Computed values

| formula | space group | system | method | remark | result |
|---|---|---|---|---|---|
| Al(N(CH3)2)Cl* decomposition to AlCl* and N(CH3)2* on the Al termination of Ni2Al3(10-11) | - | - | r2SCAN+rVV10//rev-vdW-DF2 | this method puts whole depositions too far uphill | reaction energy with each species adsorbed separately -0.10 eV |
| MoO2Br adsorbed on Si-terminated Mo3Si(110) precovered with 17.7 Si per nm² | - | 1.35 nm² cell | r2SCAN+rVV10//rev-vdW-DF2 | the same calculation in rev-vdW-DF2 missed its lab check on clean surfaces; the surface itself rearranges; the search may have missed a lower arrangement of the layer | E_ad (negative = bound) -4.19 eV |
| the reaction chd* → cyclo[CH2CHCHCHCHCH]* + H* on Rh(111) precovered with 1.9 (EtCp) per nm² | - | 1.57 nm² cell, chd: 1,3-cyclohexadiene | r2SCAN+rVV10//rev-vdW-DF2 | the same calculation in rev-vdW-DF2 missed its lab check on clean surfaces' barriers; the slab's lower magnetic state isn't used; the clean surface's cell may differ in width; the clean surface's value is doubtful | ΔE_TS relative to the clean surface (gas-phase reference for both) 0.47 eV |
| amorphous In-Ga oxide (In:Ga = 3:1) | - | In atom (bonded to 6 O; 3.98 Å from the defect) at interstitial H (charge -1; as H on metal; nearest metals Ga at 1.6 Å, Ga at 2.9 Å, In at 2.9 Å, In at 3.0 Å and Ga at 3.2 Å) | r2SCAN | such values missed their lab check, which had only other elements; a learned potential made the glass; usually not the lowest form at this charge | ¹¹⁵In quadrupole coupling C_Q (eQV_zz/h) -175 MHz; quadrupole asymmetry parameter η 0.51 |
| molybdenum | Im-3m, No. 229 | ordered alloy with iridium at a site fraction x = 1/16 on the molybdenum sublattice, Mo15Ir (Pm-3m), neutral cell, [100] uniaxial tension with lateral and shear stresses relaxed | r2SCAN | - | dilatation at 12.5% applied strain in tension 4.4 %; dilatation at 13.8% applied strain in tension 4.4 %; dilatation at 15% applied strain in tension 4.3 % |
| SiFI* dissociation to SiI* and F* on Mo/Si-terminated t-MoSi2(110) | - | - | rev-vdW-DF2 | this method missed its lab check; only an estimate, as no saddle converged | E_TS − E_IS, with the adsorbed reactant as initial state 1.01 eV |
| indium gallium oxide (amorphous, 2 In per 1 Ga) | - | Ga atom (bonded to 5 O; 3.78 Å from the defect) at an O vacancy (charge +2; the missing O was bonded to 2 In and 1 Ga; nearest metals Ga at 2.6 Å, In at 2.6 Å, In at 2.8 Å, In at 3.2 Å and In at 3.4 Å) | r2SCAN | such values missed their lab check; a learned potential made the glass; includes a lasting rearrangement of the glass | ⁷¹Ga C_Q 20.8 MHz; quadrupole asymmetry parameter η 0.33 |
| gas-phase reaction HfF3I + HI → HfF2I2 + HF | - | - | ωB97X-D3(BJ) | - | interatomic distance R(Hf-I) of the newly created bond in the first product 2.66 angstrom; Mayer bond order (MBO) of the newly formed Hf–I bond in the first product 1.16; Hirshfeld charge of Hf in the first product 0.72 e; H-F distance (new bond, second product) 0.93 angstrom; H–F Mayer bond order in the second product (new bond) 0.97 |
| tetragonal (P42/nmc) Hf0.5Zr0.5O2 with C on 1.56% of the anion sites and compensating vacancies on 1.56% of the O sites | - | stress-free, one quasi-random Hf16Zr16CO62 cell | r2SCAN | the same calculation in r2SCAN+rVV10 missed its lab check | total energy difference with respect to the polar Pca2_1 polymorph 28.9 meV per formula unit |
| otherwise hydrogen-covered InN(0001) surface | - | reaction Cl* → Cl(g) (desorption of a radical) at a surface In atom, 75% H coverage of the top-layer atoms, H bonded to a neighbouring In, lateral cell area 1.30 nm² | HSE06-D3(BJ)//r2SCAN+rVV10 | not checked against measurements | desorption energy 3.80 eV |
| amorphous SiO2 (OH/Si = 1/6, modeled as Si36O75H6) | - | reaction Si-O + CH3OH → Si-OCH3 + H-O of one molecule with one Si-O bond, single typical site: bond length 1.61 Å, Si under attack with 4 O neighbors, departing O with 2 Si neighbors and a bond angle of 156° | r2SCAN+rVV10 | not checked against measurements; the glass is a bond-switching model | energy of the pre-reaction complex relative to the gas-phase molecule and the bare glass -0.53 eV |
| reaction NH3* + O* → NH2* + OH* on Al-terminated NiAl(100) | - | - | r2SCAN+rVV10//rev-vdW-DF2 | the same calculation in rev-vdW-DF2 missed its lab check; a lower minimum lies just before the saddle; the top lies below the separated reactants or products | E_a relative to separately adsorbed reactants -0.05 eV |
| monoclinic zirconium oxide | P2_1/c, No. 14 | Tc atom occupying a Zr lattice site (TcZr), charge -1, spin 1, about C1 symmetry, nucleus: O with 2 Zr at 2.00 to 2.13 Å and 1 Tc at 2.02 Å, 2.02 Å from the atom with the most spin | HSE06 | - | smallest-magnitude principal value of the ¹⁷O hyperfine tensor 2.15 MHz; intermediate-magnitude principal value of the ¹⁷O hyperfine tensor 3.91 MHz; ¹⁷O A-tensor eigenvalue of largest magnitude -5.45 MHz; core-polarization contribution to the ¹⁷O isotropic hyperfine coupling constant 1.14 MHz |
| solution-phase reaction SiF3(SiH3) + HOCl → HCl + SiF3(OSiH3) (solvent: water) | - | non-ionized species at 1 mol·L⁻¹ in pure water, solvent not modeled explicitly | LC-ωPBE-D3(BJ)/SMD//B3LYP-D4 | checked against only a few measurements | reaction free energy at 25 °C -442.4 kJ mol⁻¹ |
| Si(100)-(2×1), with one H on each dimer atom | - | band of the C-C stretch of CH bonded to two C and Ru (mixed with the bend of CH bonded to two C and Ru; C-C stretch of CH2 bonded to two C; the highest in wavenumber of 3 such; one mode per cell) at the reacting site after the step Si-H* + Ru(EtCp)(dmpd) → Si-Ru(EtCp)* + Hdmpd (dmpd = 2,4-dimethylpentadienyl), 1.2 nm² cell | rev-vdW-DF2 | not checked against measurements; the product may have lower forms | infrared intensity per cell for polarization perpendicular to the surface 0.4 km/mol |
| amorphous InGaZnO4 with 6.9 OH groups/nm² | - | N atom (in C4H13N2OZr; bonded to 2 C and Zr, and to Ga of the surface) of the adsorbed product of the step O-Zr(NMe2)3* + H2O → O-Zr(NMe2)2(OH)* + HNMe2 (earlier: Zr(NMe2)4 binds at O-H and loses NMe2 as HNMe2), at a coverage of 0.86/nm² | PBEsol ΔSCF on r2SCAN+rVV10 geometries | its lab check passed, but had no case like this; one small patch, and a learned potential made the glass; the surface is metastable, as it has a lower form; the product may have lower forms | BE(N 1s) relative to E_vac of the surface prior to adsorption (single-line experimental calibration) 403.63 eV |